Simulation summary

the study of a defect in HSE06 (with r2SCAN's lattice and size correction) run on Hf7SnO16 (space group P1), O vacancy finished: defect's donor level by HSE06, below the conduction-band bottom = 2.36 eV, distance of the anion vacancy's deepest level from a band edge, by HSE06 = 2.36 eV
a hydrogen-like model (on r2SCAN's band mass) run on rhombohedral HgIn₃Ge₃SbO₁₄ (space group R3̄m, No. 166), point defect V_O (remark: a hydrogen-like estimate) finished: defect's donor level by HSE06, below the conduction-band bottom = 0.00 eV, distance of the anion vacancy's deepest level from a band edge, by HSE06 = 0.02 eV
the study of a defect in HSE06 (with r2SCAN's lattice and size correction) run on monoclinic BeAlGeN₃ (space group P2₁, No. 4), point defect V_N finished: defect's donor level by HSE06, below the conduction-band bottom = 1.81 eV, defect's acceptor level by HSE06, above the valence-band top = 3.95 eV, defect's deepest level by HSE06, from the nearer band edge = 1.81 eV
the study of a defect in HSE06 (with r2SCAN's lattice and size correction) run on tetragonal Li₂MgZnAs₂ (space group I4̄2d, No. 122), point defect Hᵢ finished: defect's donor level by HSE06, below the conduction-band bottom = 0.79 eV, defect's acceptor level by HSE06, above the valence-band top = 0.98 eV, defect's deepest level by HSE06, from the nearer band edge = 0.79 eV, formation energy of interstitial H⁺ at the valence-band top, from H2 gas, by HSE06 = 1.09 eV
the study of a defect in HSE06 (with r2SCAN's lattice and size correction) run on BaSr2O3 (space group P-3m1), Ag on Sr's site finished: defect's donor level by HSE06, below the conduction-band bottom = 3.27 eV, defect's acceptor level by HSE06, above the valence-band top = 1.03 eV
the study of a defect in HSE06 (with r2SCAN+rVV10's lattice and size correction) run on tetragonal Cu₂GaAlTe₄ (space group I4̄, No. 82), point defect Hᵢ finished: defect's donor level by HSE06, below the conduction-band bottom = 1.08 eV, defect's acceptor level by HSE06, above the valence-band top = 0.62 eV, defect's deepest level by HSE06, from the nearer band edge = 0.62 eV, formation energy of interstitial H⁺ at the valence-band top, from H2 gas, by HSE06 = 1.56 eV
the study of a defect in HSE06 (with r2SCAN's lattice and size correction) run on tetragonal ZnBe₃Te₄ (space group I4̄2m, No. 121), point defect Hᵢ finished: defect's donor level by HSE06, below the conduction-band bottom = 1.91 eV, defect's acceptor level by HSE06, above the valence-band top = 0.83 eV, defect's deepest level by HSE06, from the nearer band edge = 0.83 eV, formation energy of interstitial H⁺ at the valence-band top, from H2 gas, by HSE06 = 1.39 eV
the study of a defect in HSE06 (with r2SCAN+rVV10's lattice and size correction) run on tetragonal GaAl₃Sb₂As₂ (space group P4̄m2, No. 115), point defect Hᵢ finished: defect's donor level by HSE06, below the conduction-band bottom = 1.10 eV, defect's acceptor level by HSE06, above the valence-band top = 0.50 eV, defect's deepest level by HSE06, from the nearer band edge = 0.50 eV, formation energy of interstitial H⁺ at the valence-band top, from H2 gas, by HSE06 = 1.47 eV
the study of a defect in HSE06 (with r2SCAN+rVV10's lattice and size correction) run on hexagonal Zn₃BeTe₄ (space group P6₃mc, No. 186), point defect Hᵢ finished: defect's donor level by HSE06, below the conduction-band bottom = 1.74 eV, defect's acceptor level by HSE06, above the valence-band top = 0.86 eV, defect's deepest level by HSE06, from the nearer band edge = 0.86 eV, formation energy of interstitial H⁺ at the valence-band top, from H2 gas, by HSE06 = 1.42 eV
the study of a defect in HSE06 (with r2SCAN+rVV10's lattice and size correction) run on YSbSi2As8Te6 (space group P3), interstitial H finished: defect's donor level by HSE06, below the conduction-band bottom = 0.82 eV, defect's acceptor level by HSE06, above the valence-band top = 0.65 eV, defect's deepest level by HSE06, from the nearer band edge = 0.65 eV, formation energy of interstitial H⁺ at the valence-band top, from H2 gas, by HSE06 = 0.89 eV
the study of a defect in HSE06 (with r2SCAN's lattice and size correction) run on tetragonal ZnBeTe₂ (space group I4̄2d, No. 122), point defect Hᵢ finished: defect's donor level by HSE06, below the conduction-band bottom = 1.76 eV, defect's acceptor level by HSE06, above the valence-band top = 1.02 eV, defect's deepest level by HSE06, from the nearer band edge = 1.02 eV, formation energy of interstitial H⁺ at the valence-band top, from H2 gas, by HSE06 = 1.27 eV
the study of a defect in HSE06 (with r2SCAN's lattice and size correction) run on Ba4SnO6 (space group R-3c), O vacancy finished: defect's donor level by HSE06, below the conduction-band bottom = 1.51 eV, defect's acceptor level by HSE06, above the valence-band top = 4.09 eV, defect's deepest level by HSE06, from the nearer band edge = 1.63 eV